First-principles data

Compound; System; Theory; Remark; Highest phonon wavenumber at q = 0 (without LO–TO splitting) [cm⁻¹]
ZrTiSe2Te2; sheet, +3% biaxial strain in its plane; DFT-PBE; without LO-TO splitting; 253